First-principles data

Crystal  Method  Remark  Dissociation energy at 0 K [eV]
the gas-phase dissociation TiF → Ti + F  PBE0-D3(BJ)//ωB97X-D3(BJ)  not checked against measurements; a ground state's spin is unsure  6.05